First-principles data

| Crystal | Case | Theory | Remark | Reaction energy (each species adsorbed separately) [eV] |
|---|---|---|---|---|
| surface reaction HCOOH* → HCO* + OH* on Rh(111) precovered with 1.9 (EtCp)/nm² | A = 1.57 nm² | rev-vdW-DF2 | not checked against measurements | -0.23 |